Crystal; System; Theory; Remark; Result
ZrB2/o-ZrO2/ZrB2 stack in short circuit ((001)-oriented Pca2_1 film, Zr-terminated (0001) electrodes); 8 cation planes thick, AlB2-type ZrB2 strained to fit the film, abrupt single-domain model, polarization counted from cubic fluorite; RPBE on r2SCAN+rVV10 geometries; "the same calculation in r2SCAN+rVV10 missed its lab check; includes any change in the interface's bonding"; electron barrier change ΔΦn upon polarization switching (away from the electrode minus toward it) 0.40 eV
shorted FeCAP made of (001)-oriented Pca21 HfO2 and Zr(0001) electrodes; 8 cation planes thick, hcp Zr strained to fit the film, abrupt single-domain model, polarization counted from cubic fluorite; RPBE on r2SCAN+rVV10 geometries; "the same calculation in r2SCAN+rVV10 missed its lab check; the electrode is strained by up to 7.1%; an electrode reconstructed; includes any change in the interface's bonding"; electron barrier change ΔΦn upon polarization switching (away from the electrode minus toward it) -0.24 eV
wurtzite Zn0.67Mg0.33O(0001) film sandwiched between two Pd(111) electrodes under short-circuit boundary conditions; 8 cation planes thick, ordered alloy with zigzag chains of the rarer cation, fcc Pd strained to fit the film, abrupt single-domain model; PBEsol on r2SCAN+rVV10 geometries; "the same calculation in r2SCAN+rVV10 missed its lab check; sensitive to spin; includes any change in the interface's bonding"; electron barrier change ΔΦn upon polarization switching (away from the electrode minus toward it) -0.20 eV
wurtzite-type Al0.67Sc0.33N(0001) capacitor with Ti-terminated TiN(111) electrodes at zero bias; 8 cation planes thick, ordered alloy with zigzag chains of the rarer cation, rock-salt TiN strained to fit the film, single domain, with 1/3 O added for each outermost cation at its top interface, at the top electrode; RPBE on r2SCAN+rVV10 geometries; "the same calculation in r2SCAN+rVV10 missed its lab check; the electrode is strained by up to 5.6%; an interface reacted; sensitive to spin; carriers spilled into the film in r2SCAN+rVV10, so barriers and fields reflect a pinned band edge, not the interface; includes any change in the interface's bonding"; electron barrier change ΔΦn upon polarization switching (away from the electrode minus toward it) -1.65 eV
a shorted capacitor of tetragonal (P4mm) PbZr0.5Ti0.5O3 (001) between Ag(001) electrodes; 16 cation planes thick, ending in (Zr,Ti)O2 below and PbO above, ordered alloy, fcc Ag strained to fit the film, single domain, at the top electrode; PBEsol with a finer k-mesh on r2SCAN+rVV10 geometries; "the same calculation in r2SCAN+rVV10 missed its lab check; sensitive to the k-mesh; an interface reacted; a band edge may be pinned at the Fermi level; includes any change in the interface's bonding"; electron barrier change ΔΦn upon polarization switching (away from the electrode minus toward it) 0.31 eV
shorted FeCAP made of (111)-oriented Pca21 Hf0.5Zr0.5O2 and Ru(0001) electrodes; 6 cation planes thick, ordered alloy, hcp Ru strained to fit the film, abrupt single-domain model, polarization counted from cubic fluorite, with V in place of all the outermost cations and 1/2 O added for each outermost cation at its top interface, at the top electrode; PBEsol with a finer k-mesh on r2SCAN+rVV10 geometries; "the same calculation in r2SCAN+rVV10 missed its lab check; sensitive to spin; includes any change in the interface's bonding"; electron barrier change ΔΦn upon polarization switching (away from the electrode minus toward it) -0.55 eV
a shorted capacitor of wurtzite Zn0.67Mg0.33O (0001) between Mo(110) electrodes; 8 cation planes thick, ordered alloy with zigzag chains of the rarer cation, bcc Mo strained to fit the film, single domain; PBEsol on r2SCAN+rVV10 geometries; "the same calculation in r2SCAN+rVV10 missed its lab check; the electrode is strained by up to 5.3%; an interface reacted; carriers spilled into the film in r2SCAN+rVV10, so barriers and fields reflect a pinned band edge, not the interface; includes any change in the interface's bonding"; electron barrier change ΔΦn upon polarization switching (away from the electrode minus toward it) -0.52 eV
Ir(001)/P4mm-PbZr0.5Ti0.5O3(001)/Ir(001) junction in short circuit; 16 cation planes thick, ending in (Zr,Ti)O2 below and PbO above, ordered alloy, fcc Ir strained to fit the film, abrupt single-domain model, at the top electrode; TASK on r2SCAN+rVV10 geometries; "the same calculation in r2SCAN+rVV10 missed its lab check; a band edge is near the Fermi level in r2SCAN+rVV10, so carriers may spill into the film; includes any change in the interface's bonding"; electron barrier change ΔΦn upon polarization switching (away from the electrode minus toward it) 0.08 eV
PbZr0.5Ti0.5O3(001) slab in the tetragonal P4mm phase between two O-terminated IrO2(101) contacts held at equal potential; 11 cation planes thick, ending in PbO, ordered alloy, rutile IrO2 strained to fit the film, single domain; LDA on r2SCAN+rVV10 geometries; "the same calculation in r2SCAN+rVV10 missed its lab check; the electrode is strained by up to 5.9%; an interface reacted; includes any change in the interface's bonding"; electron barrier change ΔΦn upon polarization switching (away from the electrode minus toward it) 0.42 eV
shorted FeCAP made of (001)-oriented Pca21 Hf0.5Zr0.5O2 and Ti(0001) electrodes; 8 cation planes thick, ordered alloy, hcp Ti strained to fit the film, abrupt single-domain model, polarization counted from cubic fluorite; r2SCAN+rVV10; "this method missed its lab check; includes any change in the interface's bonding"; "electron barrier change ΔΦn upon polarization switching (away from the electrode minus toward it) 0.50 eV; effective screening length of the electrodes 0.045 Å"
a shorted capacitor of polar (Pca21) Hf0.5Zr0.5O2 (001) between Ti-ended TiN(111) electrodes; 8 cation planes thick, ordered alloy, rock-salt TiN strained to fit the film, abrupt single-domain model, polarization counted from cubic fluorite; spin-polarized r2SCAN+rVV10 on geometries relaxed without spin; "the same calculation in r2SCAN+rVV10 missed its lab check; includes any change in the interface's bonding"; electron barrier change ΔΦn upon polarization switching (away from the electrode minus toward it) 0.50 eV
ferroelectric orthorhombic (Pca2_1) Hf0.5Zr0.5O2(111) sandwiched between short-circuited Pt(111) electrodes; 6 cation planes thick, ordered alloy, fcc Pt strained to fit the film, abrupt single-domain model, polarization counted from cubic fluorite, with 1 O added for each outermost cation at its top interface, at the top electrode; PBEsol with a finer k-mesh on r2SCAN+rVV10 geometries; "the same calculation in r2SCAN+rVV10 missed its lab check; an electrode reconstructed; includes any change in the interface's bonding"; electron barrier change ΔΦn upon polarization switching (away from the electrode minus toward it) -0.26 eV
a shorted capacitor of polar (Pca21) Hf0.5Zr0.5O2 (001) between W(110) electrodes; 8 cation planes thick, ordered alloy, bcc W strained to fit the film, abrupt single-domain model, polarization counted from cubic fluorite, with Nb in place of all the outermost cations and 1/2 O added for each outermost cation at its top interface, at the top electrode; PBEsol on r2SCAN+rVV10 geometries; "the same calculation in r2SCAN+rVV10 missed its lab check; includes any change in the interface's bonding"; electron barrier change ΔΦn upon polarization switching (away from the electrode minus toward it) 0.07 eV
shorted FeCAP made of (001)-oriented Pca21 ZrO2 and Pt(111) electrodes; 8 cation planes thick, fcc Pt strained to fit the film, abrupt single-domain model, polarization counted from cubic fluorite; TASK on r2SCAN+rVV10 geometries; "the same calculation in r2SCAN+rVV10 missed its lab check; the electrode is strained by up to 5.3%; an electrode reconstructed; includes any change in the interface's bonding"; electron barrier change ΔΦn upon polarization switching (away from the electrode minus toward it) -0.43 eV
shorted VN/PbZr0.5Ti0.5O3/VN ferroelectric capacitor (tetragonal P4mm film, all layers (001)-oriented); 17 cation planes thick, ending in PbO, ordered alloy, rock-salt VN strained to fit the film, abrupt single-domain model; spin-polarized r2SCAN+rVV10 on geometries relaxed without spin; "the same calculation in r2SCAN+rVV10 missed its lab check; carriers spilled into the film in r2SCAN+rVV10, so barriers and fields reflect a pinned band edge, not the interface; includes any change in the interface's bonding"; electron barrier change ΔΦn upon polarization switching (away from the electrode minus toward it) -0.68 eV